At the DFT-r2SCAN level, Ba7Cl2F12 (space group P-6) shows a shear modulus μ of 24.8 GPa, an E of 65.1 GPa, a Poisson ratio of 0.31, a D_calc of 5.12 g/cm^3, an incompressibility K of 58.1 GPa and a universal anisotropic index of 0.02. According to DFT-r2SCAN, orthorhombic Sr₂Ni₅Zn₅ intermetallic (space group #47) has an incompressibility of 97 GPa. According to r2SCAN+rVV10 shifted to the HSE06 gap, Cs2BaThS4 (space group P2/m) has a n at 589 nm along the indicatrix axis 38° from the crystallographic c axis of 2.13, a b-axis refractive index at 589 nm of 2.21 and a RI at 589 nm (vibration direction 20° from a) of 2.23. According to DFT-r2SCAN, monoclinic Bi₅Sb₂O₁₂ (space group #12) has an abs. cross section per particle volume (small sphere in water, 400–700 nm) of 3.3 μm²/μm³ and an abs. cross section per particle volume (small sphere in water, 700–1350 nm) of 6.9 μm²/μm³.